- B3 aluminium arsenide, H interstitial (H$_{\mathrm{i}}$), charge -1, C2v symmetry, local vibrational mode: the 3rd highest of 4, a bend or wag of H across its bonds to Al and Al: HSE06 at r2SCAN's lattice (remark: the cell may be too small) ω$_{harm}$ (64-site cell, 1 k-point) 818 1/cm
- diamond cubic elemental silicon, substitutional Bi atom paired with a N interstitial (Bi$_{\mathrm{Si}}$–N$_{\mathrm{i}}$), charge +1, Cs symmetry, local vibrational mode: the 2nd highest of 3: RPBE at r2SCAN's lattice ω$_{harm}$ (64-site cell, 1 k-point) 748 1/cm
- hydroxylated α-Al2O3(0001), with 15.3 bridging OH per nm², band of the Al-O stretch of OH bonded to two Al (mixed with the motion of the slab's own bonds; one mode per cell) at the reacting site after the step O-H* + SiMe2(NMe2)2 → O-SiMe2(NMe2)* + HNMe2, 1.4 nm² cell: rev-vdW-DF2 (remark: such values missed their lab check in r2SCAN+rVV10; the product may have lower forms; less sure, as it couples to atoms that were held) vibrational frequency in the harmonic approximation 644 1/cm
- hexagonal gallium(III) nitride, N interstitial (N$_{\mathrm{i}}$), charge 0, Cs symmetry, local vibrational mode: the highest of 4, mainly a stretch of N-N: r²SCAN vibrational frequency in the harmonic approximation 1258 1/cm, localised-mode wavenumber in the harmonic approximation for ¹⁵N rather than ¹⁴N on the defect's N site 1238 1/cm, harmonic frequency with ¹⁵N substituted for ¹⁴N at an N site 1.35 Å from the defect N atom 1237 1/cm
- hydroxyl-terminated monoclinic HfO$_2$(-111) with 2.3 terminal and 2.3 bridged OH per nm² plus 2.3 coadsorbed H$_2$O per nm², band of the O-H stretch of OH bonded to Hf (3 modes per cell), in-plane cell area of 1.3 nm²: r2SCAN+rVV10 (remark: such values missed their lab check in r2SCAN+rVV10) harmonic vibrational frequency (intensity-weighted average) 3800 1/cm, anharmonic wavenumber ν̃_anh (Morse approximation) 3614 1/cm, harmonic vibrational frequency upon H-to-D isotopic substitution 2766 1/cm
- β-Si$_3$N$_4$(0001) covered with NH$_2$ (6.0 nm⁻²) and NH (6.0 nm⁻²), band of the rock of NH2 bonded to two Si (one mode per cell) at the reacting site after the step N-MoCl4* + NH3 → N-MoCl3(NH2)* + HCl (earlier: MoCl5 binds at N-H and loses Cl as HCl; one surface proton had also moved), in-plane cell area of 1.5 nm²: rev-vdW-DF2 (remark: such values missed their lab check in r2SCAN+rVV10; the product may have lower forms; less sure, as it couples to atoms that were held) vibrational frequency in the harmonic approximation 770 1/cm
- TiN(111), with a full layer of O in the places of the next N, band of the antisymmetric Ti-O stretch of O bonded to three Ti (22 modes per cell), in-plane cell area of 0.9 nm²: rev-vdW-DF2 (remark: such values missed their lab check in r2SCAN+rVV10; an idealized termination; less sure, as it couples to atoms that were held) harmonic vibrational frequency (intensity-weighted average) 405 1/cm
- SiO$_2$(101) (α-cristobalite, 4.9 single silanols/nm²), band of the antisymmetric Hf-Cl stretch of Cl bonded to Hf (the higher in wavenumber of 2 such; one mode per cell) at the reacting site after the step Hf-O-H* + HfCl4 → Hf-O-HfCl3* + HCl (earlier: HfCl4 binds at O-H and loses Cl as HCl, then H2O replaces the grafted group's Cl with OH, releasing HCl (three times)), in-plane cell area of 1.6 nm²: PBEsol (remark: such values missed their lab check in r2SCAN+rVV10; the product may have lower forms; less sure, as it couples to atoms that were held) vibrational frequency in the harmonic approximation 385 1/cm
- AlN(10-10), with one NH2 on each top Al and one H on each top N, band of the N-H stretch of NH bonded to Al and Hf (one mode per cell) at the reacting site after the step N-H* + Hf(NEtMe)4 → N-Hf(NEtMe)3* + HNEtMe, 0.9 nm² cell: r2SCAN+rVV10 (remark: noisy force constants; the product may have lower forms) vibrational frequency in the harmonic approximation 3401 1/cm, anharmonic wavenumber ν̃_anh (Morse approximation) 3243 1/cm, harmonic vibrational frequency upon H-to-D isotopic substitution 2480 1/cm
- H/Si$_{0.5}$Ge$_{0.5}$(100)-(2×1) with two H per dimer (one on each atom), band of the bend of SiH bonded to three Ge (2 modes per cell) at the reacting site before the step Si-H* + HfCl4 → Si-HfCl3* + HCl, in-plane cell area of 1.2 nm²: rev-vdW-DF2 (remark: one random arrangement of the alloy) harmonic vibrational frequency (intensity-weighted average) 574 1/cm
- sinoite (disilicon dinitride oxide), P substituting for Si paired with a H interstitial (P$_{\mathrm{Si}}$–H$_{\mathrm{i}}$), charge 0, C1 symmetry, local vibrational mode: the 3rd highest of 4, a bend or wag of H across its bond to P: r²SCAN (remark: may lie within the host's longitudinal optical band) vibrational frequency in the harmonic approximation 1278 1/cm
- 4H-SiC (P63mc), vacancy of Si next to interstitial H, 4H polytype, charge -2, C1 but nearly Cs symmetry, local vibrational mode: the highest of 3, mainly a stretch of C-H: HSE06 at r2SCAN's lattice vibrational frequency in the harmonic approximation 2971 1/cm
- GaAs(110), with one OH on each top Ga and one H on each top As, band of the bend of AsH bonded to three Ga (12 modes per cell), 1.4 nm² cell: PBEsol harmonic vibrational frequency (intensity-weighted average) 521 1/cm
- gaseous WO2F⁺, singlet, cation of: fluorodioxotungsten: ωB97X-D3(BJ) ω_1 (harmonic, 6 modes in ascending order) 240 1/cm, ω_2 (harmonic, 6 modes in ascending order) 266 1/cm, ω_3 (harmonic, 6 modes in ascending order) 397 1/cm, ω_4 (harmonic, 6 modes in ascending order) 775 1/cm, ω_5 (harmonic, 6 modes in ascending order) 1088 1/cm, ω_6 (harmonic, 6 modes in ascending order) 1145 1/cm
- tetragonal hafnium orthosilicate (I4$_1$/amd), F substituting for O paired with Ti substituting for Hf (F$_{\mathrm{O}}$–Ti$_{\mathrm{Hf}}$), charge +1, Cs symmetry, local vibrational mode: the only one, mainly a stretch of Si-F, in a phonon gap: RPBE at r2SCAN's lattice (remark: its lab check passed, but had no case like this) vibrational frequency in the harmonic approximation 731 1/cm
- gaseous InHCl2⁺, doublet, cation of: dichlorohydridoindium: ωB97X-D3(BJ) ω_1 (harmonic, 6 modes in ascending order) 194 1/cm, ω_2 (harmonic, 6 modes in ascending order) 202 1/cm, ω_3 (harmonic, 6 modes in ascending order) 388 1/cm, ω_4 (harmonic, 6 modes in ascending order) 403 1/cm, ω_5 (harmonic, 6 modes in ascending order) 413 1/cm, ω_6 (harmonic, 6 modes in ascending order) 2056 1/cm